{"formula": "HfZr2S2Se2Te2", "sg": "C2", "xc": "r2SCAN+D3(BJ)", "Hf₃S₂Se₂Te₂–Zr₃S₂Se₂Te₂ mixing energy (C2 endmembers as reference) [meV per atom]": 0.707}